Simulation summary

When (La, Ga) co-substituted perovskite CaTiO3 (4 La on Ca sites and 4 Ga on Ti sites per 8 formula units) (1 SQS cell, stress = 0) is calculated with DFT-PBEsol (remark: not checked against measurements; the perovskite cell's tilts and polarity may come from its cation order), the relative energy ΔE referenced to 0.5 perovskite CaTiO3 and 0.5 perovskite LaGaO3 is 23.5 meV per formula unit.